Calculations on the decomposition of surface-bound CH₃CHCH₂ to surface-bound CH₃CCH₂ and hydrogen adatom on Cu(111) with RPBE//rev-vdW-DF2 (remark: not checked against measurements) yield a ΔEr (each adsorbed species calculated separately) of 0.98 eV.

With PBE0-D3(BJ)/SMD//B3LYP-D4 with no outer waters, we obtain for the aqueous conversion of [Cu(C3H6NO2)(H2O)4]⁺ (octahedral, doublet, ligand bound by 1 amine N and 1 carboxyl O) to [Cu(C3H6NO2)(H2O)2]⁺ (square planar, doublet, ligand bound by 1 amine N and 1 carboxyl O) (balanced by liquid water; ligand, in any protonation state: L-alaninate) (remark: not checked against measurements) a Gibbs energy change under standard-state conditions at 25 °C of 1.9 kJ mol⁻¹.

Calculations on a Ga atom (bonded to 4 O; 2.31 Å from the defect) at interstitial H (charge -1; as a hydroxyl; nearest metals Ga at 2.3 Å, Zn at 2.6 Å, In at 2.8 Å, In at 2.8 Å and Zn at 2.9 Å) in a-InGaZnO₄ (low density, 5.53 g/cc) with LAK on r2SCAN geometries (remark: such values missed their lab check; a learned potential made the glass; it may ionize in a larger cell; metals trap two of the electrons, and in HSE06 such forms are almost never as stable as charge +1; includes a lasting rearrangement of the glass) yield a ⁷¹Ga quadrupolar coupling constant C_Q of -19.9 MHz.

Calculations on an adlayer of MeCp on Hf/N-terminated HfN(100) (1.54 nm² cell) with rev-vdW-DF2 yield a work function for an areal density of 0.6 adsorbates per nm² of 2.93 eV, a Bader net charge per adsorbed species (mean) at 0.6/nm² of -0.69 e, a work function for an areal density of 1.3 adsorbates per nm² of 2.87 eV, a Bader net charge per adsorbed species (mean) at 1.3/nm² of -0.70 e, a work function for an areal density of 1.9 adsorbates per nm² of 2.99 eV and a Bader net charge per adsorbed species (mean) at 1.9/nm² of -0.68 e.

Calculations on a free pair of neutral beryllium and germanium atoms (lowest electronic state found, relative to the separate atoms) with scalar-relativistic MP2 (remark: not checked against measurements) yield an interatomic potential at 0.1 Å of 8994.5 eV, an interatomic potential at 0.125 Å of 6249.6 eV, an interatomic potential at 0.15 Å of 4529.1 eV, an interatomic potential at 0.2 Å of 2573.3 eV, an interatomic potential at 0.25 Å of 1587.3 eV and an interatomic potential at 0.3 Å of 1050.7 eV.

With rev-vdW-DF2, we obtain for substitutional Mo at a site 1.8 Å below the Rh(100) surface a vertical offset of Mo above the highest atoms of the clean substrate of -1.75 Å, an off-site displacement of Mo of 0.07 Å, a closest molybdenum–rhodium contact distance of 2.59 Å, a Bader charge on Mo of 1.01 e and a largest atomic displacement in the host lattice of 0.02 Å.

With PBE0-D3(BJ)//ωB97X-D3(BJ), we obtain for the loss of C₂H₄ from Ru(C₂H₄)(CO) to give Ru(CO) in the gas phase (remark: not checked against measurements; a ground state's spin is unsure) a bond cleavage energy at 0 K of 1.49 eV.

Calculations on the gas-phase reaction ZnH(OSiMe3) → Zn + SiMe3(OH) with ωB97M(2)//PBE0-D3(BJ) (remark: not checked against measurements) yield a ΔH_298K for the reaction of 56.6 kJ mol⁻¹.

With HSE06 ΔSCF on r2SCAN geometries, we obtain for S on C's site in C in Fd-3m (charge +2, atom: C with 3 C at 1.54 Å and 1 S at 1.70 Å, 1.7 Å from the defect) (remark: such values missed their lab check) an EB(C 1s) − EB(C 1s, perfect crystal) of 2.93 eV.

Calculations on (dimethylamino)trimethylsilane adsorbed on OH/H-terminated Si(100)-(2×1) (one of each per dimer, all OH on the same side of the dimer row) (1.18 nm² cell) with transition-state theory on rev-vdW-DF2//r2SCAN+rVV10 (remark: not checked against measurements) yield a kB T² d ln k_des/dT for molecular desorption at 250 °C of 0.73 eV, a base-10 logarithm of the rate constant for desorption of the intact molecule in s⁻¹ at 150 °C of 9.3, a base-10 logarithm of the rate constant for desorption of the intact molecule in s⁻¹ at 250 °C of 10.9, a base-10 logarithm of the rate constant for desorption of the intact molecule in s⁻¹ at 350 °C of 12.0 and a base-10 logarithm of the rate constant for desorption of the intact molecule in s⁻¹ at 450 °C of 12.8.

With r2SCAN+rVV10//rev-vdW-DF2, we obtain for the reaction Ti(CH3)Cl3(g) + 5/2 [AlI3]2(g) + 13/2 H2(g) → Al3Ti(s) + AlCl3(g) + Al(CH3)I2(g) + 13 HI(g) (remark: this method missed its lab check, putting depositions too far uphill) an electronic energy of reaction of 13.97 eV, a free energy change of the reaction at 200 °C, 1 bar of each gas of 9.92 eV, a free energy change of the reaction at 300 °C, 1 bar of each gas of 9.18 eV and a free energy change of the reaction at 400 °C, 1 bar of each gas of 8.45 eV.

Calculations on ruthenium adatoms on the (0001) face of ruthenium (1.02 nm² cell) with rev-vdW-DF2 (remark: lies above a mixture of thinner and denser layers in rev-vdW-DF2) yield a work function for an areal density of 9.8 adsorbates per nm² of 4.79 eV, a Bader net charge per adsorbed species (mean) at 9.8/nm² of -0.05 e, a work function for an areal density of 11.8 adsorbates per nm² of 4.94 eV, a Bader net charge per adsorbed species (mean) at 11.8/nm² of -0.05 e, a work function for an areal density of 13.8 adsorbates per nm² of 5.04 eV and a Bader net charge per adsorbed species (mean) at 13.8/nm² of -0.05 e.